Simulation summary

Compound, Space group, System, Theory, Valence band maximum below the vacuum level [eV]
Ga2InO6Sc, #164, "(10-10) slab, film thickness 11.5 Å", DFT-PBEsol, 6.43